WRa3O6 (Fm-3m) / DD-r2SCANH with spin-orbit coupling / DD-r2SCANH minimum direct gap minus fundamental gap: 0.00 eV
Sb10Te3 (R-3m) / DFT (r2SCAN) / volume-normalized absorption cross-section of a small spherical particle in water, averaged over λ = 400–700 nm: 7.4 μm² per μm³
divanadium carbide (P-3m1), (01-11) slab / DFT (r2SCAN) / surface energy per unit area: 2.65 J/m2
InMgLi (P6_3/mmc) / r2SCAN+rVV10 / net magnetic moment μ: 0.00 μB/atom